Calculated properties

formula	symmetry	case	method	remark	formation energy [eV]
CrLaF6	Fm-3m, No. 225	neutral antisite chromium on the lanthanum sublattice, 32-atom cell, μi = μi(pure element)	DFT-LDA	doubtful: it includes the strain energy of another functional's geometry	9.63